DFT results

compound & symmetry & system & functional & remark & result \\
\hline
InGaZnO₄ (amorphous, quench rate = 270 K/ps) & - & In atom (with a share of the trapped electrons; neighbours O at 2.02, 2.09 and 2.29 Å; nearest metal Zn at 2.68 Å; 1.43 Å from the defect) at an O vacancy (charge 0; the missing O was bonded to 1 In and 3 Zn; nearest metals In at 1.4 Å, Zn at 1.7 Å, Zn at 2.1 Å, Zn at 2.4 Å and Ga at 3.7 Å) & LAK on r2SCAN geometries & such values missed their lab check, which had only other elements; a learned potential made the glass & ¹¹⁵In quadrupolar coupling constant C_Q -353 MHz; quadrupole asymmetry parameter η 0.55 \\
gas-phase DI channel e⁻ + InCl(OH)₂ → 2e⁻ + In(OH)₂⁺ + Cl & - & - & PBE0-D3(BJ)//ωB97X-D3(BJ) & not checked against measurements & minimum energy thermochemically required for the reaction at 0 K 11.41 eV \\
amorphous SiO₂ surface carrying 4.1 × 10¹⁴ OH/cm² & - & loss peak (mostly the O-H stretch of OH bonded to Si; the lower in wavenumber of 2 such) in the infrared difference spectrum (after less before, reacting groups only, field normal to the surface, 20 cm-1 line width) of the step O-H* + SiH2I2 → O-SiH2I* + HI, computational cell 1.5 nm² in area & r2SCAN+rVV10 & such values missed their lab check in r2SCAN+rVV10; one small patch, and a learned potential made the glass; the product may have lower forms & harmonic frequency 3832 cm^-1 \\
atomic F adsorbed on fluorinated monoclinic HfO2(001), with 7.6 bridging F per nm² & - & coverage 0.95 per nm² & r2SCAN+rVV10 & not checked against measurements; one of several forms of this termination; the surface is metastable, as it has a lower form & binding energy to the surface (negative if bound) -2.31 eV; adsorption energy referenced to half a gas-phase F₂ molecule -1.45 eV \\
bare Mo(110) & - & surface Mo atom (bonded to 10 Mo, and to N and C of the adsorbate; 0.1 Å above the adsorbate-free surface's top heavy atom) beside the adsorbed product of the step NMe2* → MeN=CH2* + H* (earlier: NMe2 is adsorbed alone), coverage 0.89 per nm² & PBEsol ΔSCF on r2SCAN+rVV10 geometries & its lab check passed, but had no case like this; the product may have lower forms & Mo 3d5/2 XPS peak position on a Fermi-referenced binding-energy scale calibrated with one measured line 227.88 eV; ΔEB(Mo 3d5/2) relative to the substrate line -0.01 eV \\
4H-carborundum & P6₃mc & defect pair of a C monovacancy and substitutional Cl on the C site, most stable configuration of each charge state & hybrid DFT (HSE06) & not checked against measurements & lowest diagonal component of the elastic dipole tensor in its principal axes, for charge state +2 and a Fermi level at the valence band edge (positive if it swells the crystal) -6.2 eV; middle principal elastic dipole moment at charge +2, Fermi level at VBM (sign convention: positive expands the crystal) 13.9 eV; highest principal component of the elastic dipole tensor, P_max (charge state +2, Fermi level at the valence band maximum, positive for expansion of the host) 26.3 eV \\
Ru(0001) surface with a 1/4 ML p(2×2) oxygen adlayer in hcp hollow sites & - & Si atom (in SiH; bonded to H, and to O and 3 Ru of the surface; one of 2 alike) of reacted Si2H6 (split into 2 × SiH2 (on O and Ru) and 2 × H (on Ru)), coverage 0.99 × 10¹⁴ cm⁻² & r2SCAN ΔSCF on r2SCAN+rVV10 geometries & not checked against measurements; other products may be lower & Si 2p3/2 XPS chemical shift vs. Si bonded to 3 H and Si in Si₂H₆ vapor with the adsorbate-free substrate's work function added -0.66 eV; Si 2p3/2 core-level shift in the initial-state approximation (referenced to Si bonded to 3 H and Si in gas-phase Si₂H₆, with the pre-adsorption work function added) 2.14 eV; final-state relaxation component of the Si 2p3/2 chemical shift referenced to Si bonded to 3 H and Si in the free Si₂H₆ molecule after adding the work function of the surface without the adsorbate -2.80 eV \\
bare (0001)-oriented β-Si₃N₄ surface & - & surface Si atom (bonded to 3 N, and to Cl of the adsorbate; 0.1 Å below the adsorbate-free surface's top heavy atom; one of 3 alike) beside the adsorbed product of the step HfCl3* → HfCl2* + Cl* (earlier: HfCl4 dissociates at its bond to Cl), coverage 0.67 × 10¹⁴ cm⁻² & PBEsol ΔSCF on r2SCAN+rVV10 geometries & its lab check passed, but had no case like this; the surface is metastable, as it has a lower form; the product may have lower forms & BE(Si 2p3/2) relative to E_vac of the surface prior to adsorption (single-line experimental calibration) 107.28 eV; ΔEB(Si 2p3/2) relative to the substrate line 0.55 eV \\
O vacancy in the vicinity of the a-SiO₂/a-Hf₀.₅Zr₀.₅O₂ interface & - & layer: amorphous Hf₀.₅Zr₀.₅O₂, distance from interface 1: 5.6 Å, bonded atoms: 3 Zr & hybrid DFT (HSE06) & one site in one model; the glass itself may hold the carrier; this method missed its lab check; includes rebonding & vertical defect level above the valence band edge of amorphous Hf₀.₅Zr₀.₅O₂, charge state +1 to 0 5.31 eV; E_relax after vertical transition (+1 → 0) 0.95 eV; vertical defect level above the valence band edge of amorphous Hf₀.₅Zr₀.₅O₂, charge state 0 to +1 3.37 eV; E_relax after vertical transition (0 → +1) 0.99 eV; configuration coordinate displacement ΔQ for the +1/0 transition 15.8 amu^½ Å \\
W(CO)₆/fluorinated m-ZrO₂(1̄11) (18.0 F nm⁻²) & - & 0.75 intact molecules per nm² & r2SCAN+rVV10 & the surface is metastable, as it has a lower form; a bond of the surface opens & surface distortion energy 0.29 eV; E(adsorbate in adsorbed geometry) − E(relaxed free adsorbate) 0.07 eV; interaction energy between the deformed adsorbate and the deformed surface -1.05 eV; adsorption energy contribution from nonlocal vdW correlation -0.45 eV \\
wurtzite Al₀.₆₇Sc₀.₃₃N with 2.08% Mg on the cation sublattice and 2.08% O on the anion sublattice & - & stress-free, Al₃₁Sc₁₆MgN₄₇O SQS supercell, one configuration & hybrid DFT (HSE06) & this method missed its lab check & calculated band-gap energy (counting any defect levels) 4.66 eV \\
trifluoroacetylacetone (enol) adsorbed on bare Si(100), with buckled dimers (p(2×2)) & - & 0.85 intact molecules per nm² & r2SCAN+rVV10 & - & adsorbate charge state from Bader charge analysis (net charge, electron gain negative) -1.56 e; shift in the local vacuum level above the surface upon adsorption -0.44 eV \\